Q: What does DFT (LDA) give for Zn at the Al position in BaCaCuAl [R3m] (1 in 7) (remark: doubtful: it includes the strain energy of another functional's geometry)?
A: The substitution energy E_sub is 0.25 eV.

Q: What does DFT (LDA) give for VNiGe [P2₁/m]?
A: The electronic density of states near the Fermi level (within about 0.2 eV) is 0.600 states/eV per atom.

Task: estimate the hybrid DFT (HSE06) result for the neutral Y self-interstitial in Y₂PdAg [P4/mmm] (32-atom cell).
Answer: electronic density of states near the Fermi level (within about 0.4 eV) 0.554 states/eV per atom

Task: estimate the PET-OMat-S (machine-learned potential) result for Sc₅Co₂ [C2/c].
Answer: B_0 69 GPa

Task: estimate the hybrid DFT (HSE06) result for the Y₃Ru₂Au(110) surface [P4/mmm] (9.6 Å film) (remark: doubtful: it includes the strain energy of another functional's geometry).
Answer: γ_surf 1.52 J/m2

Q: What does GAM give for BaPtSi3 [I4mm] (remark: doubtful: it includes the strain energy of another functional's geometry)?
A: The formation energy is -0.38 eV/atom.

Task: estimate the DFT (r2SCAN) result for the Sc₄Pt₂CuZn(11-20) surface [R-3m] (6.9 Å film).
Answer: γ_surf 1.36 J/m2

Task: estimate the r2SCAN+SOC result for the neutral Sb vacancy in PdSbF₆ [Fm-3m] (32-atom cell, from the pure elements).
Answer: E_f 6.79 eV

Q: What does PET-OMat-S (machine-learned potential) give for Fe2CoGe [F-43m]?
A: The shear modulus (VRH average) is 84.34 GPa, the Hill-averaged Young's modulus is 221.8 GPa, the C11 is 264.3 GPa, the C12 is 167.0 GPa, the C44 is 121.9 GPa and the ν_H is 0.315.

Task: estimate the MACE-MPA-0 (machine-learned potential) result for Ni₂PtF₈ [C2/m] (remark: not the ground state).
Answer: B_0 70 GPa

Q: What does DFT-PBEsol give for La₂Co₂GeSi [P4mm]?
A: The lattice constant a is 4.059 Å and the c is 7.083 Å.

Q: What does DFT (r2SCAN) give for the (110) surface of LiTl [Pm-3m] (16.9 Å film)?
A: The calculated band gap is 0.00 eV.

Task: estimate the SevenNet-l3i5 (machine-learned potential) result for CaAg₃Ga₃ [P2₁/m].
Answer: B_0 64 GPa

Q: What does rev-vdW-DF2 give for Pb substituting for Si (4-fold site) in BaSi4O9 [P-6c2] (1 in 8)?
A: The calculated largest spacing between adjacent energy levels near the Fermi level is 2.350 eV and the calculated E_gap (HOMO-LUMO) is 2.350 eV.

Task: estimate the DFT (LDA) result for Fe₆InGaB [P-6].
Answer: electronic density of states near the Fermi level (within about 0.4 eV) 0.856 states/eV per atom, spin polarisation near the Fermi level -31.47 %, maximum site-projected spin moment 2.187 Bohr magnetons, MCA energy (positive for easy-axis anisotropy) -0.073 meV per atom, magnetocrystalline anisotropy constant K (K > 0 for an easy axis) -1.024 MJ/m³ and M_orb for the most magnetic atomic species 0.049 Bohr magnetons

Q: What does DFT (r2SCAN) give for a neutral Pd vacancy (4-fold site) in Sr2PtPd3Ga4 [P-4m2] (30-atom cell, from the pure elements)?
A: The E_f is 1.10 eV.